DFT results

near-interfacial V_Ge center in a SiO2-on-Ge(001) stack, d = 2.0 Å into Ge from interface 1, 4 bonded Ge neighbours | HSE06 (remark: one site in one model; a metastable level; not converged with the cell's size; this method missed its lab check) | trap energy E_T − E_V for the 0/-1 transition, referenced to the Ge valence band: 0.15 eV | thermodynamic transition level (0/-1), energy below the conduction band minimum of Ge: 0.52 eV | 0/-1 CTL referenced to the VBM of amorphous SiO2: 3.53 eV | thermodynamic transition level (0/-1), energy below the conduction band minimum of amorphous SiO2: 3.94 eV | trap energy E_T − E_V for the -1/-2 transition, referenced to the Ge valence band: 0.10 eV | thermodynamic transition level (-1/-2), energy below the conduction band minimum of Ge: 0.57 eV
interstitial H near the interface of HfO2 on Ge(001), 1.2 Å into the Ge from interface 2, the lower (001) face of Ge against HfO2, bonded to 1 O at charge +1, bonded to 1 O at charge -1 | r2SCAN (remark: one site in one model; one charge is only metastable; includes a wider rearrangement of the stack; the H stays a proton, with its electrons on the stack's own atoms; its depth differs with its charge; the same calculation in HSE06 missed its lab check) | trap energy E_T − E_V for the +1/-1 transition, referenced to the Ge valence band: 0.39 eV
near-interface O vacancy in GeO2/Ge(111), 0.6 Å deep in the a-GeO2 layer measured from interface 1, bonded to 2 Ge | HISS (remark: one site in one model; one charge is only metastable; not converged with the cell's size; the same calculation in HSE06 missed its lab check) | trap energy E_T − E_V for the +2/+1 transition, referenced to the Ge valence band: -0.29 eV | trap energy E_T − E_V for the +2/0 transition, referenced to the Ge valence band: -0.75 eV